First-principles data

Task: estimate the r2SCAN result for Ta on Ga's site in zinc-blende GaAs (F-43m) (charge +1, 1 unpaired electron) (remark: the force constants are rough; sensitive to a small gap between the defect's levels).
Answer: longitudinal force constant ΦL(Ta–As) for the 4 As atoms nearest to Ta 9.5 eV/Å²